Calculations on trigonal Nb6Si3S3Te2Se (space group P31m) with rev-vdW-DF2 yield a volume of 20.4 Å³ per atom.
With SevenNet-0 (machine-learned potential), we obtain for BaMnP2O7 (space group P-1) a volume of 14.0 Å³ per atom.
Calculations on BaAu2SnSb (space group I-4m2) with PBEsol yield a volume of 26.0 Å³ per atom.
With r2SCAN, we obtain for trigonal strontium lead telluride (SrPbTe2) (space group P-31m) a volume of 36.9 Å³ per atom.
With r2SCAN, we obtain for monoclinic PbGe3Si4C4Sn4 (space group C2) a volume of 18.7 Å³ per atom.
Calculations on tetragonal Ca4Ru4B3C (space group I4mm) with HISS yield a volume of 21.1 Å³ per atom.
Calculations on tetragonal Ru2CoNi2Al5 intermetallic (space group P4/mmm) with SevenNet-l3i5 (machine-learned potential) yield a volume of 12.6 Å³ per atom.
With r2SCAN, we obtain for hexagonal nickel titanium silicide (Ni6TiSi4) (space group P-6m2) a volume of 11.7 Å³ per atom.
With PET-OMat-S (machine-learned potential), we obtain for tetragonal CsRbNbCl4Br2 (space group I-4m2) a volume of 34.1 Å³ per atom.
Calculations on hexagonal barium gallium silicide (Ba2Ga3Si) (space group P-6m2) with r2SCAN yield a volume of 27.8 Å³ per atom.
Calculations on monoclinic cadmium zinc telluride (Cd2ZnTe3) (space group Cc) with bond-order (force field) yield a volume of 31.7 Å³ per atom.
With r2SCAN, we obtain for NpAsTe (space group P4/nmm) a volume of 25.8 Å³ per atom.
With r2SCAN, we obtain for Mg2YAg (space group F-43m) a volume of 22.2 Å³ per atom.
Calculations on monoclinic cadmium magnesium zinc oxide (CdMg4ZnO6) (space group Cm) with MACE-MPA-0+D3(BJ) (machine-learned potential) yield a volume of 12.6 Å³ per atom.
With MACE-MPA-0 (machine-learned potential), we obtain for rhombohedral strontium uranate a volume of 14.1 Å³ per atom.
Calculations on tetragonal HfCo2Al5 intermetallic (space group I4/mmm) with r2SCAN yield a volume of 14.1 Å³ per atom.
Calculations on rhombohedral Ga3AlP2Sb2 (space group R3m) with SevenNet-0 (machine-learned potential) yield a volume of 25.1 Å³ per atom.
With HISS, we obtain for Sc4CSe2S (space group Cmmm) a volume of 17.8 Å³ per atom.
With PBEsol, we obtain for monoclinic calcium palladium antimonide (Ca2Pd6Sb) (space group C2/m) a volume of 18.6 Å³ per atom.
Calculations on orthorhombic Sc5Sb4S (space group Immm) with MACE-MPA-0 (machine-learned potential) yield a volume of 24.1 Å³ per atom.
Calculations on orthorhombic ordered Ta1.5Nb0.5Au (space group Fmm2) with r2SCAN yield a volume of 18.2 Å³ per atom.
Calculations on CuAgCdSiTe4 (space group C2) with PBEsol yield a volume of 28.9 Å³ per atom.
With r2SCAN+rVV10, we obtain for ZrCoGe (space group Cmc21) a volume of 15.5 Å³ per atom.
With PBEsol, we obtain for monoclinic YTiCu3Pd3 intermetallic (space group Pm) a volume of 14.9 Å³ per atom.
Calculations on tetragonal Ba2TaS2Se2 (space group I4/mmm) with PET-MAD-S 1.6 (machine-learned potential) yield a volume of 27.2 Å³ per atom.
With PET-OMat-S (machine-learned potential), we obtain for orthorhombic Nb3Ru intermetallic (space group Immm) a volume of 17.1 Å³ per atom.
With r2SCAN, we obtain for SrPd3Ga (space group P4/nmm) a volume of 19.8 Å³ per atom.
With PBEsol, we obtain for tetragonal LaRh2SbAs (space group P4/nmm) a volume of 19.8 Å³ per atom.
With PET-OMat-S (machine-learned potential), we obtain for tetragonal barium strontium bismuth sulfide (BaSr3Bi2S) (space group I4mm) a volume of 39.8 Å³ per atom.
Calculations on triclinic copper nickel vanadium oxide (Cu3NiV4O14) (space group P1) with PBEsol (remark: doubtful: the cell isn't fully relaxed) yield a volume of 13.1 Å³ per atom.
With PBEsol, we obtain for tetragonal Hf3TiIr2Al16 intermetallic (space group I4mm) a volume of 16.5 Å³ per atom.
Calculations on orthorhombic Pb4Mg2Ge2SeS7 (space group Fmm2) with HSE06 yield a volume of 23.0 Å³ per atom.